La₂Mg₂Sb₂N (I4/mmm, No. 139) was studied in r2SCAN, where its elastic modulus c11 equals 110 GPa, its elastic modulus c12 equals 58.1 GPa, its elastic modulus c13 equals 24.3 GPa, its elastic modulus c33 equals 135 GPa, its elastic modulus c44 equals 28.0 GPa and its elastic modulus c66 equals 86.7 GPa. Within r2SCAN, strontium nickel aluminum germanide (Sr₂Ni₄AlGe₃) (P-4m2, No. 115) is found to have an elastic modulus c11 of 158 GPa, an elastic modulus c12 of 48.8 GPa, an elastic modulus c13 of 75.1 GPa, an elastic modulus c33 of 119 GPa, an elastic modulus c44 of 56.2 GPa and an elastic modulus c66 of 30.0 GPa. C₁₆H₃₂O₄ (P-1, No. 2) was studied in r²SCAN+rVV10, where its elastic modulus c44 equals 5.6 GPa, its elastic modulus c55 equals 6.0 GPa, its elastic modulus c66 equals 4.1 GPa, its elastic modulus c14 equals -0.2 GPa, its elastic modulus c15 equals 0.6 GPa and its elastic modulus c16 equals -0.5 GPa. Within r2SCAN, the Ca-Ag-Au compound CaAgAu₄ (F-43m, No. 216) is found to have an elastic modulus c11 of 137 GPa, an elastic modulus c12 of 94.6 GPa and an elastic modulus c44 of 38.0 GPa. the Nb-W-Ga compound Nb₆WGa (Pm-3, No. 200) was studied in r2SCAN, where its elastic modulus c11 equals 321 GPa, its elastic modulus c12 equals 125 GPa and its elastic modulus c44 equals 63.7 GPa. Within r2SCAN, yttrium scandium phosphide (Y₅ScP₆) (C2/m, No. 12) is found to have an elastic modulus c11 of 172 GPa, an elastic modulus c12 of 44.6 GPa, an elastic modulus c13 of 56.2 GPa, an elastic modulus c22 of 173 GPa, an elastic modulus c23 of 56.4 GPa and an elastic modulus c33 of 161 GPa. Within r²SCAN+rVV10, C₂₀H₁₈N₄NiO₆ (P-1, No. 2) is found to have an elastic modulus c45 of 0.3 GPa, an elastic modulus c46 of 4.0 GPa and an elastic modulus c56 of 1.9 GPa. Within r2SCAN, Ag3Sn (I4/mmm) is found to have an elastic modulus c11 of 106 GPa, an elastic modulus c12 of 77.3 GPa, an elastic modulus c13 of 78.8 GPa, an elastic modulus c33 of 104 GPa, an elastic modulus c44 of 33.7 GPa and an elastic modulus c66 of 27.1 GPa.